MACE-MPA-0 (machine-learned potential) gives neutral hydrogen in an interstitial position (H$_{\mathrm{i}}$) in tetragonal SiC$_7$ (P-42m) (under +0.8% of biaxial strain in the (001) plane, 32-atom cell, C-rich) a defect formation energy of 0.89 eV. GGA-PBEsol gives a neutral nitrogen vacancy defect (Vac$_{\mathrm{N}}$) (site 7 of 8) in monoclinic Al$_3$B$_5$N$_8$ (Cm) (32-atom cell, from the pure elements) a defect formation energy of 6.29 eV. MACE-MPA-0 (machine-learned potential) predicts that a neutral Si vacancy in CdSiAs2 (R3m) (28-atom cell, from the pure elements) has a defect formation energy of 0.18 eV. GGA-PBEsol gives a neutral yttrium vacancy defect (Vac$_{\mathrm{Y}}$) in monoclinic Y$_2$GeSiO$_7$ (Cm) (33-atom cell, from the pure elements) a defect formation energy of 14.94 eV. GGA-PBEsol predicts that a neutral Cd vacancy (site 3 of 5) in Cd5HgS6 (P3m1) (36-atom cell, from the pure elements) has a defect formation energy of 3.84 eV. PET-OMat-S (machine-learned potential) predicts that neutral boron in an interstitial position (B$_{\mathrm{i}}$) in hcp Au (36-atom cell, from the pure elements) has a defect formation energy of 1.26 eV. GGA-PBE predicts that a neutral gallium vacancy defect (Vac$_{\mathrm{Ga}}$) (site 2 of 2) in monoclinic ordered In$_{0.5}$GaAl$_{0.5}$O$_3$ (Cm) (30-atom cell, from the pure elements) has a defect formation energy of 8.87 eV. MACE-MPA-0+D3(BJ) (machine-learned potential) predicts that a neutral O vacancy (next to 3 Al) in In2GaAlO6 (P-6m2) (30-atom cell, from the pure elements) has a defect formation energy of 6.50 eV. MS2 gives neutral copper in an interstitial position (Cu$_{\mathrm{i}}$) in trigonal ordered W$_{0.5}$Mo$_{0.5}$S$_{0.5}$Te$_{1.5}$ (P3m1) (24-atom cell, from the pure elements) (remark: doubtful: it includes the strain energy of another functional's geometry) a defect formation energy of 1.21 eV. MACE-MPA-0+D3(BJ) (machine-learned potential) gives neutral antimony on the tellurium site (Sb$_{\mathrm{Te}}$) (site 4 of 6) in triclinic BiSb$_3$Te$_6$ (P1) (30-atom cell, from the pure elements) a defect formation energy of 0.51 eV. SevenNet-l3i5 (machine-learned potential) gives a neutral cadmium interstitial (Cd$_{\mathrm{i}}$) in rhombohedral HfCdO$_3$ (R32) (30-atom cell, from the pure elements) a defect formation energy of 2.71 eV. GGA-PBE gives neutral aluminum on the gallium site (Al$_{\mathrm{Ga}}$) in beta-AlGaO$_3$ (C2/m) (30-atom cell, from the pure elements) a defect formation energy of -2.95 eV. MACE-MPA-0 (machine-learned potential) predicts that neutral tellurium on the molybdenum site (Te$_{\mathrm{Mo}}$) in trigonal MoSTe (P-3m1) (under +3% of biaxial strain in the (0001) plane (on the ordered crystal's own axes), 24-atom cell, from the pure elements) (remark: doubtful: it includes the strain energy of another functional's geometry) has a defect formation energy of 3.84 eV. GGA-PBEsol predicts that a neutral sodium vacancy defect (Vac$_{\mathrm{Na}}$) in triclinic MnNaO$_2$ (P-1) (32-atom cell, from the pure elements) has a defect formation energy of 2.02 eV. GGA-PBEsol predicts that a neutral Ti-on-Ru antisite in B2 TiRu (Pm-3m) (32-atom cell, Ru-rich) has a defect formation energy of 3.31 eV. rev-vdW-DF2 predicts that a neutral germanium vacancy defect (Vac$_{\mathrm{Ge}}$) (site 2 of 2) in trigonal ScGe$_2$SbTe$_5$ (P3m1) (36-atom cell, from the pure elements) (remark: doubtful) has a defect formation energy of 0.57 eV.